Computed values

According to HSE, a neutral Au interstitial in trigonal BaSi2 (P-3m1) (27-atom cell, Ba-rich) (remark: doubtful: it includes the strain energy of another functional's geometry) has a formation energy of 1.45 eV.

According to GGA-PBEsol, the (11-20) surface of CoPd2Ni (R3m) (5.3 Å film) has an average nearest-neighbor distance of 2.421 Å, a film thickness measured between the outermost atomic centers of 4.117 Å and a minimum interatomic distance of 2.333 Å.

According to r²SCAN, a neutral Ti vacancy defect (site 3 of 4) in Ti$_6$RuCu$_5$ (Cm, no. 8) (36-atom host supercell, chemical potentials taken from the elemental phases) has a formation energy of 3.17 eV.

When BaCrO4 (Pnma) is measured, the density is 4.5 g/cm³ (288 K, printed as specific gravity). At the HSE level, BaCrO$_4$ (I4$_1$/amd, no. 141) shows a length of lattice vector a of 7.893 Å, a unit cell dimension c of 6.826 Å, a density of 3.956 g/cm^3, an average nearest-neighbor distance of 1.817 Å and a minimum interatomic distance of 1.633 Å.

According to r²SCAN, Co$_3$Si (I4/mcm, no. 140) (remark: doubtful) has a formation energy of -0.15 eV/atom.

According to HSE06+D3(BJ), a neutral Te-on-Se antisite defect (site 4 of 6) in Hf$_4$SSe$_6$Te (Cm, no. 8) (periodic cell with 36 atoms) has a calculated largest energy gap near the Fermi level of 0.687 eV and a calculated highest occupied to lowest unoccupied eigenvalue gap of 0.687 eV.

At the r²SCAN level, RhPtPd$_2$Ga$_2$ (Pmc2$_1$, no. 26) shows a length of lattice vector a of 4.072 Å, a b lattice parameter of 7.728 Å, a unit cell dimension c of 5.511 Å, a density of 12.45 g/cm^3, an average nearest-neighbor distance of 2.537 Å and a minimum interatomic distance of 2.515 Å.

According to WC, Zr2ZnIn (Pmmm) has a lowest zone-centre optic mode frequency (negative when imaginary) of 118.9 cm^-1.

According to GGA-PBEsol, W substituting for Te (4-fold site) in Ga2Te5 (I4/m) (1 in 20) has a substitution energy E$_{sub}$ of 3.54 eV.

According to HSE, the (100) surface of NiAu5 (C2/m) (17.5 Å film) has a calculated band gap E$_g$ of 0.00 eV.

At the HSE level, the (001) surface of Ag4Cu5 (P-1) (5.8 Å film) (remark: doubtful) shows a density of states within about 0.2 eV of the Fermi energy of 0.223 states/eV per atom.

At the HSE level, Rb$_2$OsF$_2$Cl$_4$ (C2/m, no. 12) shows a calculated highest occupied to lowest unoccupied eigenvalue gap of 2.174 eV and a highest spin magnetic moment among all atomic sites of 1.181 μ_B.

At the mBEEF level, a Cd dopant on a Sn site in Nb$_6$FeSn$_2$ (P31m, no. 157) (1 in every 6 substituted) (remark: doubtful: it includes the strain energy of another functional's geometry) shows a substitution energy E$_{sub}$ of 1.60 eV.

At the HISS level, a (100)-oriented film of BaCdBiF (~9 Å thick, indexed on the ordered crystal's axes, outermost Bi replaced by P) shows a calculated E$_g$^dir of 1.101 eV.

According to r²SCAN, a (1 0 0)-oriented surface of SrMg$_2$Rh$_2$ (P4/mbm, no. 127) (film thickness 7.8 Å) has an E$_{surf}$ of 1.39 J/m².

According to r²SCAN, a neutral Zn-on-Ag antisite defect in Y$_5$AgZn$_2$ (Fmmm, no. 69) (32-atom host supercell, chemical potentials taken from the elemental phases) has a formation energy of -0.12 eV.

At the GGA-PBEsol level, a Ru dopant on a Ti site (site 2 of 3) in Ti$_2$S$_3$ (R-3, no. 148) (1 in every 12 substituted) shows a density of states within about 0.4 eV of the Fermi energy of 0.596 states/eV per atom.

At the r2SCAN+rVV10 level, BaSr$_3$Rh$_4$Co$_4$Sn$_8$ (I4mm, no. 107) shows a density of states within about 0.4 eV of the Fermi energy of 0.727 states/eV per atom and a mixing enthalpy with respect to P4/nmm BaRhCoSn$_2$ and P4/nmm SrRhCoSn$_2$ of 1.726 meV atom⁻¹.

According to r²SCAN, the (100) surface of Y2InSn2 (P4/mbm) (3.9 Å film) has an average nearest-neighbor distance of 3.077 Å, a film thickness measured between the outermost atomic centers of 2.923 Å and a minimum interatomic distance of 2.983 Å.

At the r²SCAN level, Y$_6$Ge$_2$SbSe$_3$ (P-1, no. 2) shows a density of states within about 0.4 eV of the Fermi energy of 0.201 states/eV per atom.

According to DFT-LDA, Sn5Si2Ge7 (R3m) has a density of states within about 0.4 eV of the Fermi energy of 0.121 states/eV per atom.

According to r²SCAN, Ni substituting for Co (site 2 of 3) in Ti3IrCo2 (P-3m1) (1 in 12) (remark: doubtful) has a density of states within about 0.4 eV of the Fermi energy of 0.640 states/eV per atom, a spin polarization P close to the Fermi level of 45.00 %, a net magnetic moment of the simulation cell (spin only) of 16.52 μ_B and a highest spin magnetic moment among all atomic sites of 1.609 μ_B.

At the r²SCAN level, a Zn dopant on a B site in AgBO$_2$ (C2/m, no. 12) (1 in every 8 substituted) shows a length of lattice vector a of 9.973 Å, a b lattice parameter of 4.225 Å, a unit cell dimension c of 5.101 Å, an average distance from the dopant site to its 4 nearest neighbors of 1.912 Å and a lattice volume change on a per-atom basis of 3.171 %.

According to r²SCAN, Na$_2$CuN (P4/mmm, no. 123) has a density of 2.457 g/cm^3, an average nearest-neighbor distance of 2.105 Å, a mean bond length at the Cu site for 2-fold coordination of 1.805 Å and a mean bond length at the Na site for 2-fold coordination of 2.404 Å.

At the HSE level, Mg$_4$Sc$_5$Al (P4/mmm, no. 123) (remark: doubtful: it includes the strain energy of another functional's geometry) shows a formation energy of -0.15 eV/atom.

Experimentally, undoped V2O5 (Pmmn) has a band gap of 2.3 eV. According to r²SCAN, a Te dopant on a vanadium site in shcherbinaite (V$_2$O$_5$) (1 in every 8 substituted) (remark: doubtful) has a calculated largest energy gap near the Fermi level of 1.666 eV.

At the GGA-PBEsol level, a Cr dopant on a Sb site (3-fold site) in stibnite Sb$_2$S$_3$ (1 in every 16 substituted) shows a net magnetic moment of the simulation cell (spin only) of 3 μ_B and a highest spin magnetic moment among all atomic sites of 3.275 μ_B.

At the N12 level, Co$_3$Ga$_2$Ge$_2$ (Immm, no. 71) (remark: doubtful: it includes the strain energy of another functional's geometry) shows a formation energy of -0.42 eV/atom.

According to HSEsol, La substituting for Ca (next to 8 Ge and 4 Pt) in Ca2PtGe3 (P6/mmm) (1 in 8) has a density of states within about 0.4 eV of the Fermi energy of 0.227 states/eV per atom.

At the HSE level, N substituting for S in Cu3AsS4 (P-43m) (1 in 16) (remark: doubtful: it includes the strain energy of another functional's geometry) shows a substitution energy E$_{sub}$ of 2.32 eV.

According to GGA-PBEsol, an As dopant on a Te site (site 5 of 5) in Cd$_4$Hg$_2$SeTe$_5$ (P3m1, no. 156) (1 in every 15 substituted) has a substitution energy E$_{sub}$ of 0.98 eV.

At the r²SCAN level, a Cl dopant on a S site in AgCuHgGeS$_4$ (I-4, no. 82) (1 in every 16 substituted) shows a substitution energy E$_{sub}$ of 0.41 eV.